With MACE-MPA-0 (machine-learned potential), we obtain for Sr₈SnPbO₁₂ (R3̄) a Debye characteristic temperature from elastic data of 354.7 K.